DFT results

The band of the O-H stretch of weakly hydrogen-bonded OH bonded to Si (2 modes per cell) at the reacting site before the step O-Ru(C5H5)* + HCOOH → O-Ru(O2CH)* + CpH (earlier: RuCp2 binds at O-H and loses Cp as CpH) on OH-terminated α-cristobalite SiO2(101) with 4.9 single Si-OH groups per nm² (simulation cell of 1.6 nm²) was studied in r2SCAN+rVV10 (remark: such values missed their lab check in r2SCAN+rVV10), where its intensity-weighted band centre (harmonic) equals 3680 cm^-1 and its ω_harm (D in place of H) equals 2681 cm^-1.